Relaxed structures from a DFT study of gaseous La(NH2)(OEt)2; name: amidodiethoxolanthanum

They can include metastable forms and fragments. An ion may have rearranged or come apart. Learned potentials proposed many of the starting structures.

The neutral form of La(NH2)(OEt)2 (4 C, 12 H, 1 La, 1 N and 2 O atoms, singlet), relaxed in ωB97X-D3(BJ):
20
pbc="F F F"
La -0.709 -1.216 -1.184
N -2.899 -1.146 -1.934
H -3.258 -0.615 -2.721
H -3.715 -1.535 -1.472
C 1.751 2.207 -1.049
C 1.396 1.435 -2.316
O 0.573 0.341 -2.044
H 0.838 2.587 -0.561
H 2.275 1.552 -0.332
H 2.405 3.067 -1.272
H 0.897 2.118 -3.033
H 2.329 1.095 -2.81
C -0.141 -0.553 2.94
C -0.323 -1.924 2.295
O -0.51 -1.824 0.914
H 0.009 -0.639 4.029
H -1.029 0.076 2.764
H 0.735 -0.038 2.511
H -1.19 -2.435 2.76
H 0.564 -2.552 2.514

The cation of La(NH2)(OEt)2 (4 C, 12 H, 1 La, 1 N and 2 O atoms, charge +1, doublet), relaxed in ωB97X-D3(BJ):
20
pbc="F F F"
La -0.209 -1.792 -1.397
N -2.761 -1.106 -1.823
H -3.102 -0.413 -2.498
H -3.565 -1.347 -1.233
C 1.57 1.851 -0.666
C 1.207 1.34 -2.049
O 0.611 0.053 -1.991
H 0.675 1.926 -0.027
H 2.292 1.178 -0.176
H 2.028 2.85 -0.731
H 0.501 2.03 -2.543
H 2.105 1.282 -2.689
C -0.011 -0.248 2.425
C -0.324 -1.699 2.099
O -0.361 -1.922 0.698
H 0.01 -0.093 3.515
H -0.776 0.423 2.001
H 0.971 0.043 2.02
H -1.299 -1.991 2.526
H 0.437 -2.366 2.54

The anion of La(NH2)(OEt)2 (4 C, 12 H, 1 La, 1 N and 2 O atoms, charge -1, doublet), relaxed in ωB97X-D3(BJ):
20
pbc="F F F"
La -0.625 -1.576 -1.404
N -2.882 -1.174 -1.951
H -3.231 -0.592 -2.706
H -3.701 -1.52 -1.461
C 1.683 1.895 -0.722
C 1.234 1.408 -2.101
O 0.532 0.219 -2.033
H 0.81 2.043 -0.065
H 2.335 1.143 -0.246
H 2.238 2.848 -0.788
H 0.616 2.205 -2.573
H 2.132 1.299 -2.749
C 0.104 -0.327 2.572
C -0.385 -1.72 2.171
O -0.522 -1.852 0.802
H 0.211 -0.233 3.668
H -0.606 0.441 2.223
H 1.081 -0.116 2.106
H -1.353 -1.917 2.687
H 0.328 -2.475 2.571

The neutral form of La(NH2)(OEt) (2 C, 7 H, 1 La, 1 N and 1 O atoms, doublet), relaxed in ωB97X-D3(BJ):
12
pbc="F F F"
La 1.5 -1.16 1.73
N -0.57 -1.867 2.378
H -1.459 -1.633 1.946
H -0.795 -2.482 3.156
C -0.598 0.913 -1.281
C 0.91 0.91 -1.073
O 1.274 0.113 0.025
H -0.872 1.536 -2.137
H -1.103 1.303 -0.393
H -0.959 -0.103 -1.463
H 1.408 0.534 -1.977
H 1.265 1.936 -0.911

The cation of La(NH2)(OEt) (2 C, 7 H, 1 La, 1 N and 1 O atoms, charge +1, singlet), relaxed in ωB97X-D3(BJ):
12
pbc="F F F"
La 1.548 -1.17 1.71
N -0.512 -1.781 2.277
H -1.365 -1.49 1.802
H -0.818 -2.384 3.039
C -0.623 0.869 -1.23
C 0.881 0.883 -1.04
O 1.262 0.064 0.072
H -0.899 1.499 -2.079
H -1.129 1.256 -0.342
H -0.979 -0.144 -1.428
H 1.392 0.502 -1.929
H 1.243 1.897 -0.85

The anion of La(NH2)(OEt) (2 C, 7 H, 1 La, 1 N and 1 O atoms, charge -1, singlet), relaxed in ωB97X-D3(BJ):
12
pbc="F F F"
La 1.513 -1.166 1.753
N -0.581 -1.903 2.423
H -1.495 -1.701 2.029
H -0.74 -2.526 3.212
C -0.598 0.944 -1.316
C 0.91 0.911 -1.082
O 1.242 0.125 0.013
H -0.851 1.567 -2.182
H -1.106 1.346 -0.435
H -0.973 -0.068 -1.491
H 1.406 0.53 -1.989
H 1.274 1.941 -0.935
